DFT results

compound, space group, case, method, remark, energy of substitution [eV]
PtHfSi, "Pnma, orthorhombic", "Mn atom occupying a Pt lattice site, 1 of 8 replaced", PET-OMat-S (machine-learned potential), -, 1.06
CaScZn4, F-43m, "Zr substituting for Sc, 1 in 4", rMS-RPBEl, -, 0.63
Zn₃Hg₃SeTe₅, "Pm, monoclinic", "Li atom occupying a Hg lattice site (site 2 of 3), 1 of 6 replaced", HSE, -, -0.49
ordered inverse spinel TiZn₂O₄, -, "Ta atom occupying a Ti lattice site, 1 of 4 replaced", vdW-DF2, doubtful: it includes the strain energy of another functional's geometry, 1.19
Mo₃S₄, "R3̄, rhombohedral", "Se atom occupying a S lattice site (3-fold site), 1 of 16 replaced", optB86b-vdW, doubtful: it includes the strain energy of another functional's geometry, 0.44
1T-TiS₂, "P3̄m1, trigonal", "Sb atom occupying a S lattice site, 1 of 18 replaced", optB88-vdW, doubtful: it includes the strain energy of another functional's geometry, 2.27
HgSn₂Pb₃Te₆, "Pm, monoclinic", "P atom occupying a Te lattice site (next to 5 Pb and 1 Sn), 1 of 12 replaced", r²SCAN+SOC, doubtful: it includes the strain energy of another functional's geometry, 1.22
ordered Ge₂.₅Si₁.₅C₃, "Cm, monoclinic", "Bi atom occupying a Ge lattice site (site 4 of 5), 1 of 15 replaced", GGA-PBEsol, -, 3.25